{"compound": "orthorhombic HfNb2TiO8", "space_group": "Imm2, no. 44", "method": "DFT-PBEsol", "lowest optical phonon frequency at Γ (imaginary shown as negative) [cm⁻¹]": -55.77}
{"compound": "tetragonal RbNaSe", "space_group": "P4/nmm, no. 129", "method": "PET-OMAD-S (machine-learned potential)", "lowest optical phonon frequency at Γ (imaginary shown as negative) [cm⁻¹]": 59.98}